crystal; symmetry; system; functional; result; lab value
CrPtSe4; P-3m1; -; rev-vdW-DF2; "lattice constant a 3.675 Å; lattice constant c 10.52 Å"; -
diindium pentatelluride; I4/m; -; PBE+D3(BJ); computed smallest direct gap 0.886 eV; -
fluorite-type cobalt disilicide; -; (111) facet, 18.4 Å film; AM05; work function 5.02 eV; CoSi2 (Fm-3m): work function 4.4 eV
InGaAlN3; P3m1; -; PET-OMAD-S (machine-learned potential); formation energy -0.62 eV per atom; -
hcp Ir; P63/mmc; -; PBE; density of states within about 0.4 eV of the Fermi level 1.219 states/eV per atom; -
BaSnF4; P4/nmm; sheet, 1 layer; PBE+D3; cleavage energy 0.29 J/m²; -
AuCuHf2Zr2; C2/m; (100) facet, 5.6 Å film; PBEsol; work function 3.88 eV; -
cubic rubidium sulphide; -; -; HSE06@PBE; computed band gap 2.91 eV; -